| crystal | system | functional | remark | stable charge across the gap of amorphous InGaZnO4 [e] |
|---|---|---|---|---|
| vacant O site near the boundary between non-crystalline SiO₂ and non-crystalline InGaZnO₄ (model 2) | d = 2.3 Å from interface 1 into a-InGaZnO₄, first shell 1 Ga / 1 In / 1 Zn | TASK | one site in one model; shallow levels aren't counted; the defect moves or rebonds away from this site; a lower structure may be missing | 2 |
| H interstitial near the amorphous Al₂O₃/amorphous InGaZnO₄ interface | within amorphous Al₂O₃, 5.2 Å off interface 2, attached to 1 O in charge state q = +1, to 1 Al in charge state q = -1 | TASK | one site in one model; shallow levels aren't counted | 1 |
| Al_Ga + H near the interface of amorphous HfO₂ on amorphous InGaZnO₄ | 6.4 Å from interface 1 on the amorphous InGaZnO₄ side | r2SCAN | one site in one model; shallow levels aren't counted | 1 |